Crystal & Symmetry & Theory & Computed direct gap E$_{g}$^dir [eV] & Computed band gap with SOC [eV] \\
\hline
AgCuGa2O4 & P-6m2 & HSE06 & 3.03 & 1.64 \\